First-principles data

1. V [Im$\bar{3}$m], (001) single crystal, transport along [100], fully diffuse surface scattering (p = 0): r2SCAN + a Boltzmann size-effect model (remark: the mean free path is too short for Boltzmann transport to be reliable) electrical resistivity as a 5 nm thin film at 295 K 33.4 μΩ cm, electrical resistivity as a 10 nm thin film at 295 K 31.3 μΩ cm, electrical resistivity as a 20 nm thin film at 295 K 30.4 μΩ cm
2. HfN [Fm$\bar{3}$m], Ru diffusion via vacancies, on the N sublattice, in a pair with one N vacancy: RPBE on r2SCAN geometries (remark: the same calculation in r2SCAN missed its lab check) Q at fixed vacancy concentration 2.78 eV
3. initially bare TiN(100), after adsorbing 5.6 Br per nm², removal of one surface atom as TiBr(g), 0.71 nm² cell: RPBE//r2SCAN+rVV10 (remark: not checked against measurements; an upper bound) E$_{removal}$ (easiest site found, any ligands from the surface) 6.42 eV
4. H interstitial in amorphous Ga$_2$O$_3$, q = +1, H attached to an O that binds Ga at 1.95 Å and 1.96 Å, with the second-nearest O 1.89 Å from H: DFT-r2SCAN (remark: a learned potential made the glass; this method's wavenumbers just missed their lab check) harmonic wavenumber of the O–H stretching mode 3504 cm^-1, oxygen–hydrogen bond length 0.975 Å, Q$_B$(H) 0.60 e
5. gaseous Ir(N2), name: (dinitrogen)iridium: binary-encounter-Bethe (BEB) theory on Hartree-Fock orbitals with an ωB97M-V threshold (remark: not checked against measurements; Hartree-Fock's electronic state may differ from DFT's) Maxwell-averaged electron ionisation rate coefficient ⟨σv⟩ at T$_e$ = 2 eV 5.2e-16 m³/s, Maxwell-averaged electron ionisation rate coefficient ⟨σv⟩ at T$_e$ = 3 eV 3.3e-15 m³/s, Maxwell-averaged electron ionisation rate coefficient ⟨σv⟩ at T$_e$ = 5 eV 1.7e-14 m³/s, Maxwell-averaged electron ionisation rate coefficient ⟨σv⟩ at T$_e$ = 10 eV 7.2e-14 m³/s
6. the gas-phase ligand exchange Ru(C2H5)Cp(CO)2 + AlH3 → RuH(C2H5)(CO)2 + AlH2Cp: transition-state theory with Eckart tunneling on ωB97M-V//ωB97X-D3(BJ) (remark: not checked against measurements) log10(k$_∞$/k$_{coll}$) at 100 °C -12.2, log10(k$_∞$/k$_{coll}$) at 200 °C -10.3, log10(k$_∞$/k$_{coll}$) at 300 °C -9.3, log10(k$_∞$/k$_{coll}$) at 400 °C -8.6
7. clean m-HfO$_2$(001), O atom (bonded to H and C, and to 2 Hf of the surface; donating an H bond to O) of intact adsorbed MeOH, surface coverage 0.95 nm⁻²: r2SCAN ΔSCF on r2SCAN+rVV10 geometries (remark: not checked against measurements; the surface is metastable, as it has a lower form; at best metastable, as a reacted form is lower) O 1s XPS chemical shift referenced to gaseous methanol (O bonded to H and C) 0.29 eV, initial-state part of the O 1s shift (relative to O bonded to H and C in gaseous MeOH) 2.68 eV, final-state (screening) part of the O 1s shift (relative to O bonded to H and C in gaseous MeOH) -2.39 eV
8. *AlClI$_3$ → *AlI$_3$ + *Cl on the Al/Rh-terminated RhAl(110) facet: r2SCAN+rVV10//rev-vdW-DF2 (remark: this method puts whole depositions too far uphill) ΔE$_r$ (each adsorbed species calculated separately) -0.40 eV